Simulation summary

With r2SCAN+rVV10, we obtain for monolayer BiOBr on Ti(10-11) (remark: the sheet didn't stay whole) a unrelaxed work of separation of 2.64 J/m², a spacing of 1.96 Å, a work function of the contact of 4.18 eV and a change of vacuum level on adding the sheet of 0.794 eV.
With r2SCAN+rVV10, we obtain for the 1L-TiS3/molybdenum(100) interface (remark: the sheet didn't stay whole) a unrelaxed work of separation of 7.10 J/m², a spacing of 1.62 Å, a work function of the contact of 3.89 eV and a change of vacuum level on adding the sheet of 0.936 eV.
With r2SCAN+rVV10, we obtain for the 1L-GaTe/palladium(111) interface a unrelaxed work of separation of 1.45 J/m², a spacing of 2.35 Å, a work function of the contact of 5.37 eV and a change of vacuum level on adding the sheet of -0.899 eV.
With r2SCAN+rVV10, we obtain for the 1L-WS2/palladium(100) interface a unrelaxed work of separation of 1.51 J/m², a spacing of 2.24 Å, a work function of the contact of 5.16 eV and a change of vacuum level on adding the sheet of -0.280 eV.